First-principles data

* Tl7HgRu8O28 (space group R-3m, #166): r2SCAN shear modulus 80 GPa, Young's modulus 209 GPa